Calculated properties

compound; system; functional; static relative permittivity; experiment
WZ aluminum arsenide; uniaxial strain ∥ [0001]: +1%; DFT (PBEsol); 11.6; unstrained AlAs (zincblende, F-43m): static permittivity = 10.1 (300 K)